Compound; Space group; System; Functional; Remark; Result
trigonal VMoSTe3; P3m1; in the WMoSTe3 lattice; r2SCAN; -; net spin moment 0.17 μB per atom
HfZrO4; Pc; +1% biaxial strain in the (100) plane; HSE06@PBE; -; calculated band-gap energy 5.74 eV
trigonal PbAl2TiO6; P-3m1; -; LAK; -; net spin moment 0.02 μB per atom
InGaAlP3; P3m1; -1% biaxial strain in the (0001) plane; HSE06@PBE; -; calculated band-gap energy 1.92 eV
InGa2P3; P3m1; -1% uniaxial strain along [0001]; GW (G0W0@PBE); -; calculated band-gap energy 1.80 eV
TiSSe; -; ultrathin sheet, +1.2% in-plane uniaxial strain perpendicular to the shortest lattice vector; PBEsol; -; WF 5.49 eV
cubic ordered Ge0.125Si0.875; P-43m; -; LDA; without LO-TO splitting; ω_max(Γ) 501 cm-1
tetragonal Mn2Fe2PtNi5; P4mm; -; r2SCAN+rVV10; -; average volume per atom 12.0 Å3/atom
Ta6AlSnC4; P-6m2; -; PBEsol+SOC; -; density of states within about 0.4 eV of the Fermi energy 0.348 states/eV per atom
tetragonal Pd2Si; I4/mmm; -; PBE; -; "density of states within about 0.2 eV of the Fermi energy 0.425 states/eV per atom; average Fermi velocity 7.076 10⁵ m/s; modulus of rigidity (Hill average) 40.64 GPa; VRH Young's modulus 112.4 GPa; second-order elastic constant C11 204.7 GPa; second-order elastic constant C12 143.4 GPa"
MgCd2Zn2S5; R3m; -; PBE+D3(BJ); "doubtful; without LO-TO splitting"; ω_max(Γ) 386 cm-1
tetragonal MgFe3Se4; P-4m2; NSP calculation; PW91; doubtful: it includes the strain energy of another functional's geometry; energy difference E − E(FM start) 232.0 meV per Fe atom
tetragonal MgSnO2; P4/nmm; -; LDA; -; E_f -1.89 eV per atom
WMoSeTe3; P3m1; at 2 GPa; rev-vdW-DF2; -; "unit-cell edge length a 3.448 Å; unit-cell parameter c 13.45 Å; density ρ 8.891 g/cc; average nearest-neighbor distance 2.665 Å; minimum first-shell coordination distance d_min of Se 2.558 Å; longest Se–neighbour distance in the first coordination sphere 2.558 Å"
Ag4Bi; Ccce; -; PW91; doubtful: it includes the strain energy of another functional's geometry; E_f 0.12 eV per atom
trigonal AlGa2As3; P3m1; -; PBEsol; -; average volume per atom 22.8 Å3/atom